r2SCAN+rVV10 run on an O dangling bond (backed by two Hf) with added H near the interface of amorphous HfO2 on monolayer MoS2, 1.4 Å into the amorphous HfO2 from interface 2 (remark: one site in one model; shallow levels aren't counted; a lower structure may be missing) finished: stable charge across the gap of monolayer MoS2 = 0.00 e
HISS run on O vacancy with added H and OH near the interface of amorphous SiO2 on monolayer MoS2, 1.8 Å into the a-SiO₂ from interface 1 (remark: one site in one model; shallow levels aren't counted; a lower structure may be missing) finished: stable charge across the gap of monolayer MoS2 = 0.00 e